{"formula": "α-quartz germanium oxide", "case": "substitutional Al impurity at the Ge site neighboring a substitutional Al impurity at the Ge site, charge -1, spin 1/2, about C1 symmetry, nucleus: Ge with 4 O at 1.71 to 1.76 Å, 3.97 Å from the atom with the most spin", "xc": "DD-PBE0 on HSE06 geometries", "remark": "the isotropic part lacks core polarization", "⁷³Ge Fermi contact hyperfine interaction [MHz]": 0.88, "uniaxial part (A∥ − A_iso)/2 of the Ge-73 hyperfine tensor [MHz]": -0.06}
{"formula": "diamond-cubic germanium", "case": "substitutional Au impurity, at the measured lattice, charge 0, spin 1/2, about Cs symmetry, nucleus: Ge with 4 Ge at 2.43 to 2.46 Å, 4.73 Å from the atom with the most spin, mean of 2 alike", "xc": "DD-PBE0 on HSE06 geometries", "remark": "sensitive to the k-mesh; rough, as it's sensitive to the k-mesh; the isotropic part lacks core polarization", "⁷³Ge Fermi contact hyperfine interaction [MHz]": -4.97, "uniaxial part (A∥ − A_iso)/2 of the Ge-73 hyperfine tensor [MHz]": -1.00}